{"formula": "TiS2", "case": "sheet, on the lattice of TiSe2", "xc": "r2SCAN+SOC", "lowest optical phonon at the zone centre (negative if imaginary) [cm⁻¹]": 85.54}
{"formula": "trigonal Al₃La₂O₉Y", "sg": "P3̄m1, #164", "xc": "r2SCAN+D3(BJ)-ATM", "lowest optical phonon at the zone centre (negative if imaginary) [cm⁻¹]": -164.1}
{"formula": "Heusler AgAuZn₂", "case": "under biaxial strain of +2.4% in the (001) plane, other dimensions fixed", "xc": "DFT (PBEsol)", "lowest optical phonon at the zone centre (negative if imaginary) [cm⁻¹]": 81.45}
{"formula": "monoclinic ordered InP₀.₇₅Sb₀.₂₅", "sg": "Cm, #8", "xc": "r2SCAN meta-GGA", "lowest optical phonon at the zone centre (negative if imaginary) [cm⁻¹]": 41.36}
{"formula": "rutile FeF2", "sg": "P42/mnm", "case": "+1.12% shear strain between [110] and [001]", "xc": "MACE-MPA-0 (machine-learned potential)", "lowest optical phonon at the zone centre (negative if imaginary) [cm⁻¹]": 71.69}
{"formula": "monoclinic AgCu₂Ir", "sg": "P2/m, #10", "xc": "PET-OMat-S (machine-learned potential)", "lowest optical phonon at the zone centre (negative if imaginary) [cm⁻¹]": 68.02}
{"formula": "SnSiGe2", "sg": "P3m1", "case": "+1.2% uniaxial strain along [11-20]", "xc": "r2SCAN meta-GGA", "lowest optical phonon at the zone centre (negative if imaginary) [cm⁻¹]": 44.39}
{"formula": "diamond (C)", "case": "under biaxial strain of +3% in the (110) plane, other dimensions fixed", "xc": "DFT (PBE)", "lowest optical phonon at the zone centre (negative if imaginary) [cm⁻¹]": 1183}
{"formula": "tetragonal BiCl₆Cs₂Li", "sg": "P4/mmm, #123", "xc": "DFT (PBEsol)", "lowest optical phonon at the zone centre (negative if imaginary) [cm⁻¹]": -56.72}
{"formula": "tetragonal O₆SW", "sg": "P4mm, #99", "xc": "PET-OMat-S (machine-learned potential)", "remark": "doubtful: it relaxed to a cell whose proportions differ from the given one's by over 8%", "lowest optical phonon at the zone centre (negative if imaginary) [cm⁻¹]": -154.5}
{"formula": "wurtzite CdTe", "sg": "P6₃mc, #186", "xc": "PET-MAD-S 1.6 (machine-learned potential)", "lowest optical phonon at the zone centre (negative if imaginary) [cm⁻¹]": 29.81}
{"formula": "Hf2SnO6", "sg": "P-3m1", "case": "at 2.5 GPa", "xc": "DFT (PBEsol)", "lowest optical phonon at the zone centre (negative if imaginary) [cm⁻¹]": 90.13}